DFT results

Q: What does r²SCAN+rVV10 give for a surface Si atom (bonded to 4 N; 0.6 Å below the adsorbate-free surface's top heavy atom) beside intact adsorbed aniline on beta-Si₃N₄ (101̄0) (clean surface) (adsorbed at a surface density of 0.76 × 10¹⁴ per cm²) (remark: at best metastable, as a reacted form is lower; a bond of the surface opens)?
A: The shortest bond length Si-N is 1.68 Å and the longest bond length Si-N is 2.06 Å.